Computed values

Within r²SCAN+SOC, the (112̄0) face of VMoC (P3m1) (thickness t = 7.4 Å) (remark: doubtful: it includes the strain energy of another functional's geometry) is found to have a specific surface energy of 3.50 J m-2.
The (100) face of MgAgZn₂ (I4̄m2) (thickness t = 6.1 Å) was studied in DFT (PBEsol) (remark: doubtful: the cell's symmetry or starting geometry may have kept it from a lower structure), where its specific surface energy equals 1.03 J m-2.
The (001) face of PdAg₂ (Pnma) (thickness t = 13.6 Å) was studied in BEEF-vdW (remark: doubtful: it includes the strain energy of another functional's geometry), where its specific surface energy equals 0.94 J m-2.
Within DFT-LDA, the (110) face of Hf₂ZnIn (P4/mmm) (thickness t = 6.4 Å) is found to have a specific surface energy of 1.76 J m-2.
Within MS0, the (0001) face of Sc₃Ga (P6₃/mmc) (thickness t = 9.8 Å) (remark: doubtful: it includes the strain energy of another functional's geometry) is found to have a specific surface energy of 1.23 J m-2.
Within DFT (PBEsol), the (112̄0) face of Ga₄NP₂Sb (P3m1) (thickness t = 9.5 Å) is found to have a specific surface energy of 0.11 J m-2.
Within mBEEF, the (110) face of ScNiSn (F4̄3m) (thickness t = 6.5 Å) (remark: doubtful: it includes the strain energy of another functional's geometry) is found to have a specific surface energy of 1.42 J m-2.
Within sX-LDA, the (110) face of Al₂SbBi (I4̄2d) (thickness t = 13.3 Å) (remark: doubtful: it includes the strain energy of another functional's geometry) is found to have a specific surface energy of 0.63 J m-2.
The (010) face of Hf₂S₃ (C2/m) (thickness t = 5.3 Å) was studied in WC (remark: doubtful: it includes the strain energy of another functional's geometry), where its specific surface energy equals 0.78 J m-2.
Within r²SCAN+SOC, the (001) surface of HfTi4N4 (I4/m) (8.4 Å film) is found to have a specific surface energy of 1.62 J m-2.
Within DFT (PBEsol), the (11-20) surface of CsCdBiBr6 (P312) (3.6 Å film) is found to have a specific surface energy of 0.14 J m-2.
The (100) face of K₂HOBr (P2₁/m) (thickness t = 12.6 Å) was studied in DFT (PBEsol), where its specific surface energy equals 0.19 J m-2.
The (112̄0) face of Ba₂AuSi (R3m) (thickness t = 6.7 Å) was studied in hybrid DFT (HSE06) (remark: doubtful: it includes the strain energy of another functional's geometry), where its specific surface energy equals 0.51 J m-2.
Within DFT (PBEsol), the (100) face of LaTiGe (P4/nmm) (thickness t = 8.2 Å) is found to have a specific surface energy of 1.35 J m-2.
The (110) face of BaZrWN₄ (P2₁/m) (thickness t = 8.0 Å) was studied in DFT (r2SCAN) (remark: doubtful: the cells may differ in a second way, such as a distortion that only some of them made, so their differences needn't come from the stated change), where its specific surface energy equals 0.92 J m-2.
The (001) face of LaZrCu (Cmcm) (thickness t = 4.9 Å) was studied in hybrid DFT (HSE06) (remark: doubtful: it includes the strain energy of another functional's geometry), where its specific surface energy equals 1.12 J m-2.
The (110) face of MgSnBi₂ (I4̄2d) (thickness t = 14.2 Å) was studied in DFT (PBEsol), where its specific surface energy equals 0.39 J m-2.
The (001) face of KInS (Cmcm) (thickness t = 15.0 Å) was studied in TM (remark: doubtful: it includes the strain energy of another functional's geometry), where its specific surface energy equals 0.25 J m-2.
Within PET-OMat-S (machine-learned potential), the (100) face of Ni₂ZrGe₂ (P4/nmm) (thickness t = 3.8 Å) is found to have a specific surface energy of 1.25 J m-2.
The (100) face of BaNb₂O₆ (Pbam) (thickness t = 9.1 Å) was studied in hybrid DFT (HSE06), where its specific surface energy equals 0.69 J m-2.
Within PET-OMat-S (machine-learned potential), the (110) face of W₃Cr₂ (P4/mmm) (thickness t = 6.4 Å) is found to have a specific surface energy of 3.19 J m-2.
The (101̄0) face of CoNiGe (P6̄2m) (thickness t = 17.1 Å) was studied in PET-OMat-S (machine-learned potential), where its specific surface energy equals 1.77 J m-2.
The (001) face of Ir₂Rh (Immm) (thickness t = 8.1 Å) was studied in DFT (PBEsol), where its specific surface energy equals 3.53 J m-2.
The (110) surface of SrZrPd2 (P4/mmm) (7.2 Å film) was studied in MACE-MPA-0 (machine-learned potential), where its specific surface energy equals 0.75 J m-2.
The (100) surface of Ca3Cu2Al7 (C2/m) (4.5 Å film) was studied in DFT (r2SCAN), where its specific surface energy equals 1.07 J m-2.
The (110) face of Sn₃Se₄ (C2/m) (thickness t = 11.5 Å) was studied in MS-B86bl (remark: doubtful: it includes the strain energy of another functional's geometry), where its specific surface energy equals 0.14 J m-2.
The (010) surface of Y2SSe2 (Immm) (11.2 Å film) was studied in hybrid DFT (HSE06), where its specific surface energy equals 0.41 J m-2.
The (001) face of SnTe₃ (P4/nmm) (thickness t = 12.9 Å) was studied in MS-PBEl (remark: doubtful: it includes the strain energy of another functional's geometry), where its specific surface energy equals 0.05 J m-2.
Within SevenNet-l3i5 (machine-learned potential), the (112̄0) face of ordered Mg₀.₂₅Hg₀.₅Zn₀.₂₅S (R3m) (thickness t = 10.1 Å) is found to have a specific surface energy of 0.28 J m-2.
The (112̄0) face of RbLaSe₂ (R3̄m) (thickness t = 8.8 Å) was studied in r²SCAN+D3(BJ), where its specific surface energy equals 0.69 J m-2.
The (100) face of Hf₂Ta₃VC₆ (C2/m) (thickness t = 14.1 Å) was studied in HSE12s (remark: doubtful: it includes the strain energy of another functional's geometry), where its specific surface energy equals 3.77 J m-2.
The (112̄0) face of MgNi₄P₂ (R3̄m) (thickness t = 9.4 Å) was studied in hybrid DFT (HSE06) (remark: doubtful: it includes the strain energy of another functional's geometry), where its specific surface energy equals 1.47 J m-2.